Computed values

BaLaMnH$_{6}$ (P4/nmm)
functional: GGA-PBE
net magnetization: 0.00 μB/atom

MnV$_{2}$O$_{5}$ (P1)
functional: r2SCAN+U
calculated smallest valence-to-conduction band separation at the same k-point: 0.58 eV

Ti3CoB2 (Amm2)
functional: GGA-PBE
net magnetization: 0.05 μB/atom

Ba2Pd4Ag3In3 (Pmm2)
functional: r²SCAN
net magnetization: 0.00 μB/atom

Y$_{3}$Ni (Pnma)
functional: GGA-PBE
density: 5.11 g/cm3
decomposition energy (negative if stable): -18 meV atom⁻¹
cohesive energy of the solid: 4.58 eV atom⁻¹
density of states at the Fermi energy: 1.08 per eV per atom

RbZnScF6 (Pmma)
functional: r²SCAN
shear modulus: 40 GPa
Young's modulus E: 104 GPa

MoNiB (Pnma)
functional: r²SCAN
cell volume per atom: 10.2 Å3/atom

MgFeO$_{2}$(OH)$_{2}$ (P1)
functional: r2SCAN+rVV10
heat of formation: -1.72 eV atom⁻¹

Heusler Ru$_{2}$TiSn (Fm$\bar{3}$m)
functional: GGA-PBE
heat of formation: -0.55 eV atom⁻¹

KSrTaTcO$_{6}$ (F$\bar{4}$3m)
functional: r2SCAN+rVV10
cell volume per atom: 12.5 Å3/atom

NaSrSb (P-62m)
functional: HSE
calculated energy band gap: 1.56 eV

Fe$_{3}$TiO$_{6}$ (P1)
functional: r2SCAN+U
heat of formation: -2.12 eV atom⁻¹

ZrOCl (Pmmn)
functional: the learned potential PET-MAD, at its own relaxed structure and not DFT's
MLIP-optimized volume: 19.93 Å3/atom
formation energy E$_{f}$ from a purely MLIP-based relaxation: -2.669 eV atom⁻¹
MLIP hull distance at the MLIP-optimized geometry: 194 meV atom⁻¹

Ta$_{3}$OsCu$_{2}$Si$_{3}$ (Amm2)
functional: GGA-PBE
cell volume per atom: 14.5 Å3/atom

KNdTe$_{2}$ (Fd$\bar{3}$m)
functional: GGA-PBE
heat of formation: -1.40 eV atom⁻¹

TlCr$_{5}$Te$_{2}$Se$_{6}$ (C2/m)
functional: GGA-PBE
heat of formation: -0.43 eV atom⁻¹